DFT results

According to DFT-r2SCAN, (111) cleavage with W replacing Al atoms at the fracture plane in cubic Al (Fm$\bar{3}$m) (3.63 W per nm² or 1 per 4 primitive cells of the plane, neutral cell, cut between atomic planes 2.30 Å apart) has a rigid decohesion energy at an opening of 2.2 Å of 2.104 J/m^2 and an unrelaxed cleavage energy at full separation of 2.337 J/m^2.